First-principles data

Task: estimate the PET-OMat-S (machine-learned potential) result for the point defect Ge_N in zinc carbodiimide (ZnCN2) [C2] (on 1 of 16 sublattice sites).
Answer: energy of substitution 3.74 eV

Task: estimate the r2SCAN+SOC result for the (100) surface of Sn5Se5S [C2/m] (slab thickness = 6.1 Å).
Answer: E_vac − E_F 4.81 eV

Task: estimate the PET-OMat-S (machine-learned potential) result for Fe3CoNi4 [R3m].
Answer: elastic stiffness constant C44 43.53 GPa and ν (Hill average) 0.035

Q: What does SevenNet-l3i5 (machine-learned potential) give for Ir2Pd2CoNi3Si4 [Fmm2]?
A: The polycrystalline transverse sound velocity is 2.375 km s⁻¹ and the Θ_D (elastic) is 342.9 K.